formula & space group & system & functional & remark & result & experiment \\
\hline
CoS2Cl2 & C2/m & (001) surface, 20.9 Å film & r²SCAN & - & average nearest-neighbor distance 2.138 Å; vertical distance between the film's topmost and bottommost nuclei 20.11 Å; separation of the closest pair of atoms 1.912 Å & - \\
tetragonal LaIrPdAs$_2$ & P4/nmm, No. 129 & Sr dopant on a La site ($\mathrm{Sr_{La}}$), substitution level 1/8 & r2SCAN+SOC & - & DOS near E$_F$ (about ±0.4 eV) 0.438 states/eV per atom & - \\
orthorhombic Ba$_2$SrAg & Pnma, No. 62 & (100) facet, thickness t = 8.5 Å & HSE06 & doubtful: it includes the strain energy of another functional's geometry & surface energy σ 0.40 J/m² & - \\
Sc2SbS & R3m & (11-20) surface, 5.6 Å film & HSE06 & - & WF 3.76 eV & - \\
monoclinic ordered Cd$_{0.2}$Zn$_{0.8}$Se$_{0.2}$Te$_{0.8}$ & Cm, No. 8 & neutral vacancy on the Te sublattice ($\mathrm{V_{Te}}$) (site 4 of 4), 30-atom supercell, referenced to the pure elements & PBEsol & - & E$_{form}$ 3.10 eV & - \\
HfZrZn4 & F-43m & Al substituting for Zn, 1 in 16 & OFR2 & - & DOS near E$_F$ (about ±0.4 eV) 0.930 states/eV per atom & - \\
tetragonal CdAs$_2$ & I4$_1$22, No. 98 & Sb dopant on an As site ($\mathrm{Sb_{As}}$), substitution level 1/16 & r2SCANh & - & theoretical widest DOS gap near the Fermi level E$_F$ 1.024 eV; theoretical HOMO-LUMO gap 1.024 eV & undoped CdAs2 (tetragonal, I4122): band gap = 1.0 eV \\
Ni4CuAl5 & P4/mmm & (110) surface, 8.2 Å film & r²SCAN & - & WF 4.79 eV & - \\
tetragonal MgScNi & P4/mmm, No. 123 & (110) facet, thickness t = 4.5 Å & r²SCAN & - & DOS near E$_F$ (about ±0.2 eV) 0.748 states/eV per atom & - \\
La4GaSn3 & Pmm2 & Pb substituting for Ga, 1 in 4 & PBEsol & - & DOS near E$_F$ (about ±0.4 eV) 0.837 states/eV per atom & - \\
Ca3IrIn3Ge2 & P-62m & - & r²SCAN & - & unit-cell parameter a 7.353 Å; lattice constant c 4.376 Å; mass density 6.500 g/cm³; average nearest-neighbor distance 2.899 Å; separation of the closest pair of atoms 2.825 Å & - \\
tetragonal TiSiO$_4$ & P-42$_1$m, No. 113 & (001) facet, thickness t = 11.4 Å & LDA & - & CBM depth below vacuum 3.98 eV & - \\
triclinic Pt$_3$Pd$_7$ & P-1, No. 2 & - & HSE06 & - & DOS near E$_F$ (about ±0.4 eV) 1.213 states/eV per atom & - \\
orthorhombic KTlCdSnTe$_4$ & I222, No. 23 & (010) facet, thickness t = 4.2 Å & PBEsol & - & theoretical lowest direct band-gap energy E$_{dir}$ 1.040 eV & - \\
tetragonal Ca$_3$Mg$_4$La & P4/mmm, No. 123 & neutral La antisite on the Ca site ($\mathrm{La_{Ca}}$) (site 1 of 2), simulation box of 32 atoms & mBEEF & - & DOS near E$_F$ (about ±0.4 eV) 0.868 states/eV per atom & - \\
monoclinic NbAsTe & C2/m, No. 12 & Mo dopant on a Nb site ($\mathrm{Mo_{Nb}}$), substitution level 1/10 & HSE06 & - & substitution energy 1.64 eV & - \\
perovskite SrHfS3 & Pnma & (100) surface, 3.5 Å film & vdW-DF3-opt1 & - & CBM depth below vacuum 4.83 eV & - \\
Rb2AgCrCl6 & P1 & - & r2SCAN+rVV10 & - & total spin moment per cell 9 Bohr magnetons; largest atomic spin magnetic moment 2.840 Bohr magnetons & - \\
cubic CeMnNi$_4$ & F-43m, No. 216 & Er dopant on a Ce site ($\mathrm{Er_{Ce}}$), substitution level 1/4 & PBEsol & - & unit-cell parameter a 6.832 Å; average of the 16 shortest interatomic distances from the doping site 2.850 Å; ΔV$_{atom}$/V$_{atom}$ -0.589 % & - \\
tetragonal Ta$_2$S & P4/nmm, No. 129 & atomically thin sheet, 1 layer thick & rVV10 & - & formation energy -0.53 eV per atom & - \\
SnZnO2 & P-1 & (001) surface, 13.3 Å film & HSE06 & - & theoretical bandgap 2.38 eV & - \\
tetragonal NiBi$_2$O$_6$ & P4$_2$/mnm, No. 136 & (001) facet, thickness t = 9.8 Å & PBEsol+DMFT & - & theoretical bandgap 0.39 eV & - \\
Ga2SnI6 & R3 & sheet, 2 layers & LDA & - & direction-averaged hole mass m$_h$ (harmonic mean) 5.543 m_e & - \\
RhNi2Zn3 & P4/mmm & (101) surface, 5.5 Å film & AM05 & doubtful: it includes the strain energy of another functional's geometry & surface energy σ 2.55 J/m² & - \\
trigonal GaAl$_3$N$_3$Sb & P3m1, No. 156 & atomically thin sheet, 2 layers thick & r2SCAN+rVV10 & doubtful: the differences between the cells may be largely numerical noise or rounding & WF 4.70 eV & - \\
orthorhombic ZnGaNO & Pmc2$_1$, No. 26 & - & HSE06 & - & formation energy -1.04 eV per atom & - \\
chalcopyrite CuAlTe$_2$ & - & Ag dopant on a Cu site ($\mathrm{Ag_{Cu}}$), substitution level 1/8 & HSE06 & doubtful: it includes the strain energy of another functional's geometry & substitution energy 0.16 eV & - \\
rhombohedral IrPt$_3$Ni$_3$ & R-3, No. 148 & (0001) facet, thickness t = 8.6 Å & PBEsol & - & DOS near E$_F$ (about ±0.2 eV) 1.704 states/eV per atom; DOS spin polarization near E$_F$ -24.44 %; largest atomic spin magnetic moment 0.619 Bohr magnetons & - \\
monoclinic Nb$_{10}$CuRh & C2/m, No. 12 & - & PBEsol & - & bulk modulus K 192 GPa & - \\
monoclinic Cr$_2$Ag$_2$SbS$_6$ & C2/m, No. 12 & (010) facet, thickness t = 10.7 Å & r²SCAN & - & surface energy σ 0.55 J/m² & - \\
L12 NbRu$_3$ & Pm-3m, No. 221 & Gd dopant on a Nb site ($\mathrm{Gd_{Nb}}$), substitution level 1/8 & BEEF-vdW & - & DOS near E$_F$ (about ±0.4 eV) 1.154 states/eV per atom; DOS spin polarization near E$_F$ 0.84 %; total spin moment per cell 6.91 Bohr magnetons; largest atomic spin magnetic moment 6.754 Bohr magnetons & - \\
TaS2 & R-3m & Br substituting for S (site 2 of 2), 1 in 16 & HSE06+D3(BJ) & - & DOS near E$_F$ (about ±0.4 eV) 0.357 states/eV per atom & - \\